LiInTe2 [Pna21], (100) surface / r²SCAN / surface energy: 0.33 J/m2
silver fluoride Ag3F4 [R-3m], (11-23) face / r²SCAN+rVV10 (remark: perhaps lowered by a distortion) / surface energy: 0.56 J/m2
(311) magnesium aluminum oxide spinel surface / r²SCAN+rVV10 (remark: may be polar) / surface energy: 2.23 J/m2; vs experimental value: MgAl2O4 (spinel, Fd-3m): mean surface energy = 1.8 J/m² (surface enthalpy, derived indirectly, oxide melt solution calorimetry)
(100) Li2ZnSnSe2S2 surface [P21] / r²SCAN / surface energy: 0.27 J/m2
TaW2Mo2 [I4/mmm], (215) surface / r²SCAN / surface energy: 3.47 J/m2
Hf-Pd-Au-In compound HfPdAuIn [F-43m], (331) face / r²SCAN / surface energy: 1.38 J/m2
TlAgZn2Se4 [I-42m], (111) surface / r²SCAN (remark: may be polar) / surface energy: 0.41 J/m2
Hf-Zr-Ag-Hg compound Hf2Zr4AgHg [Pmmm], (121) face / r²SCAN+rVV10 / surface energy: 2.02 J/m2
lithium cobalt boride LiCo3B2 [P6/mmm], (11-20) face / r²SCAN / surface energy: 2.24 J/m2
(100) LiAg23RuSb7O32 surface [C2] / r²SCAN / surface energy: 0.83 J/m2
barium calcium nitride BaCa2N2 [P-3m1], (0001) face / r²SCAN / surface energy: 0.60 J/m2
CsV4O8 [Cm], (001) surface / r²SCAN / surface energy: 0.26 J/m2
(01-1) KHg4InGa4Se6S6 surface [P1] / r²SCAN / surface energy: 0.34 J/m2
thallium scandium tungsten oxide TlScW2O8 [C2/c], (110) face / r²SCAN / surface energy: 0.47 J/m2
HfRuIrIn [P63mc], (10-12) surface / r²SCAN / surface energy: 1.58 J/m2
Pd-Al compound Pd3Al5 [R-3m], (10-17) face / r²SCAN / surface energy: 1.41 J/m2